Simulation summary

When a substitutional zinc impurity at the indium site ($\mathrm{Zn_{In}}$) (12-fold site) in CaPt$_{2}$In$_{7}$ [#69] (site fraction 1/21) is calculated with DFT-PBEsol (remark: doubtful: it relaxed to a cell whose proportions differ from the given one's by over 8%), the ΔE$_{sub}$ is 0.5 eV.
We ran hybrid DFT (HSE06) on a substitutional cadmium impurity at the zinc site ($\mathrm{Cd_{Zn}}$) in Ba$_{2}$ZnO$_{2}$Cl$_{2}$ [#12] (site fraction 1/6) and found that its ΔE$_{sub}$ is 0.8 eV.